First-principles data

Formula	Symmetry	System	Method	Result	experiment
Al3Ag2La	P6/mmm	at the lattice parameters of LaPd2Al3	GGA-PBEsol	lowest optical phonon at the zone centre (negative if imaginary) 106.9 cm⁻¹	-
YSrBaAsO6	F-43m	-	GGA-PBEsol	lowest optical phonon at the zone centre (negative if imaginary) -47.19 cm⁻¹; mean electronic relative permittivity 4.342; long-wavelength refractive index (mean over directions) 2.084; birefringence (extraordinary less ordinary index) 0.000	-
Ga2In2Ca	P-3m1	-	GGA-PBEsol	lowest optical phonon at the zone centre (negative if imaginary) 29.20 cm⁻¹	-
ZnLaCaSbO6	Cm	-	HISS+SOC	lowest optical phonon at the zone centre (negative if imaginary) 89.22 cm⁻¹	-
Be2Al2Si2P5N	P1	-2.4% uniaxial strain along [100]	GGA-PBEsol	lowest optical phonon at the zone centre (negative if imaginary) 115.4 cm⁻¹	-
CuZrGe	I4/mmm	-	GGA-PBEsol	lowest optical phonon at the zone centre (negative if imaginary) 115.8 cm⁻¹; resistivity from phonons at 300 K (in the basal plane) 12.49 μΩ cm; resistivity from phonons at 300 K (along c) 15.04 μΩ cm; electron-phonon coupling constant λ 0.176; electrons' mean free path at 300 K 14.47 nm	-
PdGe2TeS4Se	P1	-	rVV10	lowest optical phonon at the zone centre (negative if imaginary) 73.44 cm⁻¹	-
AgHg2BSe4	I-4	-	PET-OMat-S (machine-learned potential)	lowest optical phonon at the zone centre (negative if imaginary) 19.38 cm⁻¹	-
AuAgNa2Te2	P-6m2	-	N12	lowest optical phonon at the zone centre (negative if imaginary) 17.05 cm⁻¹	-
ZnPtF4	I-4	at the lattice parameters of PdZnF4	GGA-PBEsol	lowest optical phonon at the zone centre (negative if imaginary) 94.83 cm⁻¹	-
Nb2ZnB6	P6/mmm	-	HSEsol	lowest optical phonon at the zone centre (negative if imaginary) 126.0 cm⁻¹	-
Hf2ZrSSe5	P3m1	-0.5% [11-20] uniaxial strain	r2SCAN+rVV10	lowest optical phonon at the zone centre (negative if imaginary) 18.01 cm⁻¹	-
IrSrO3	Imma	-	GGA-PBEsol	lowest optical phonon at the zone centre (negative if imaginary) 98.63 cm⁻¹	-
rhombohedral Bi2Te3	R-3m	-3% uniaxial strain along [11-20]	rev-vdW-DF2	lowest optical phonon at the zone centre (negative if imaginary) 40.56 cm⁻¹	-
TiMg2O4	P-3m1	under +3% shear between [1-100] and [0001]	GGA-PBEsol	lowest optical phonon at the zone centre (negative if imaginary) 90.13 cm⁻¹; mean electronic relative permittivity 3.515; long-wavelength refractive index (mean over directions) 1.875	unstrained TiMg2O4 (cubic, Fd-3m): refractive index 1.959 (at 589 nm)
ordered Hg0.4Cd0.6S0.2Se0.8	Imm2	-	r²SCAN	lowest optical phonon at the zone centre (negative if imaginary) 17.11 cm⁻¹	-